Computed values

Formula; Theory; Remark; Result
P-1 Bi4O7(010) on P-3m1 CaMg2Sb2(0001); r2SCAN+rVV10; -; "work of interfacial separation 1.34 J/m²; shortest nearest-neighbor distance across the interface 1.94 Å; dipole-induced potential shift at the interface -0.48 eV"
interface of Si with Si1−xGex (x = 0.1875), strained to Si0.8125Ge0.1875 (001); HSE06 with spin–orbit coupling; -; "CBM of Si0.8125Ge0.1875 relative to Si 0.146 eV; VBM of Si relative to Si0.8125Ge0.1875 -0.107 eV; calculated energy gap of Si 1.001 eV; calculated energy gap of Si0.8125Ge0.1875 1.040 eV"
interface of InxAl1−xP (x = 0.6875) with AlxGa1−xAs (x = 0.4375), strained to GaP0.5625Sb0.4375 (001); HSE06 with spin–orbit coupling; -; "CBM of Al0.4375Ga0.5625As relative to In0.6875Al0.3125P 0.032 eV; VBM of In0.6875Al0.3125P relative to Al0.4375Ga0.5625As -0.402 eV; calculated energy gap of In0.6875Al0.3125P 2.107 eV; calculated energy gap of Al0.4375Ga0.5625As 1.737 eV"
I-42d ZnSnP2(100) on I-42d ZnGeAs2(100), fit 2; r2SCAN+rVV10; -; "work of separation (WoS) 1.90 J/m²; distance between the closest film and substrate atoms 2.35 Å; dipole-induced energy shift at the interface 0.05 eV"
Pm-3m HfIr3(110) on R-3m KSmS2(10-14); r2SCAN+rVV10; this method failed a lab check: work of separation; work of interfacial separation 2.18 J/m²
largely disordered IrZr/a-ZrO2 stack, interfacial oxygen 4.5 nm⁻²; r²SCAN; a learned potential made the glass; work function of the separated electrode 4.213 eV
CuZn(110) on BeO(10−10) (wurtzite structure); r2SCAN+rVV10 with HSE06 band edges; -; n-type SBH 5.07 eV
Ru(0001) bonded to Si2N2O(110) (sinoite structure); r2SCAN+rVV10; this method failed its lab check; "work of separation (WoS) 2.19 J/m²; work of adhesion (capped at twice the metal surface energy) 2.19 J/m²; Young contact angle θY 109 °"